* Ta2O5 glass, substitutional lanthanum on the tantalum site: hybrid DFT (HSE06) (remark: this method missed its lab check; a learned potential made the glass; only 2 of 6 sites gave a value) 1σ site-to-site variation in the vertical trap level above E_V, charge state change -2 to -1 0.24 eV
* Hf–La–Ba–O glass (26.9 at.% Hf, 6.3 at.% La, 1.7 at.% Ba and 65 at.% O): r2SCAN+rVV10 (remark: a learned potential made the glass) harmonic specific heat at 100 K 0.126 J g⁻¹ K⁻¹, harmonic specific heat at 150 K 0.182 J g⁻¹ K⁻¹, harmonic specific heat at 200 K 0.225 J g⁻¹ K⁻¹, harmonic specific heat at 250 K 0.257 J g⁻¹ K⁻¹, harmonic specific heat at 300 K 0.279 J g⁻¹ K⁻¹, harmonic specific heat at 400 K 0.308 J g⁻¹ K⁻¹
* GaSeS glass (atomic ratio Ga:Se:S = 18:33:49): r2SCAN+rVV10 (remark: a learned potential made the glass; this method failed its lab check; its conductivities tend to be low) Allen-Feldman thermal conductivity at 600 K 0.163 W/m·K
* GeTeS glass (atomic ratio Ge:Te:S = 6:44:50): r2SCAN+rVV10 (remark: a learned potential made the glass; this method failed its lab check; its conductivities tend to be low) Allen-Feldman thermal conductivity at 600 K 0.141 W/m·K
* Si–Ba–P–O glass (17.4 at.% Si, 8.7 at.% Ba, 8.7 at.% P and 65.2 at.% O): r2SCAN+rVV10 (remark: a learned potential made the glass) harmonic specific heat at 500 K 0.671 J g⁻¹ K⁻¹, harmonic specific heat at 600 K 0.710 J g⁻¹ K⁻¹
* amorphous Ta60Nb23La17 oxide: r2SCAN+rVV10 (remark: a learned potential made the glass) ⟨Z*⟩ of La 4.58 e, ⟨Z*⟩ of Nb 5.89 e, ⟨Z*⟩ of O -2.46 e, ⟨Z*⟩ of Ta 6.04 e